W (space group Im-3m), Al on W's site by optB86b-vdW on r2SCAN geometries (remark: not checked against measurements) -> dissolution energy of Al, referenced to bulk Al 0.02 eV
extra ruthenium atom in organosilicate glass (SiCOH) with one methyl group per three Si, q = -1, midgap Fermi level, mean over the most stable site in each supercell by PBEsol on r2SCAN geometries (remark: not checked against measurements; the glass is a bond-switching model) -> E_sol (ref. bulk Ru) 6.29 eV, solution energy with a gas-phase Ru atom as reference -1.47 eV